First-principles data

Cs3BrI2 (P4/mmm, #123), biaxially strained by +1.5% in the (001) plane | MACE-MPA-0 (machine-learned potential) (remark: without LO-TO splitting) | top zone-centre optical mode 115 1/cm
Li2HfMoO6 (R-3, #148) | LDA | computed band gap 2.2 eV